1. InAlO3 (Pm-3m): DFT-PBEsol near-Fermi-level density of states (DOS, window half-width ≈ 0.2 eV) 0.277 states/eV per atom